1. MnB4 in Pnnm, no spin: LDA density of states N(E) averaged over approximately EF ± 0.4 eV 0.343 states/eV per atom